DFT results

Crystal & Functional & Remark & Enthalpy of reaction at 298 K [kJ mol⁻¹] \\
\hline
reaction MoO$_2$Cl$_2$(g) + SiH$_2$Cl$_2$(g) → MoO$_2$(SiHCl$_2$)Cl(g) + HCl(g) & PBE0-D3(BJ)//ωB97X-D3(BJ) & not checked against measurements; a species has a lower, rearranged form & 108.4 \\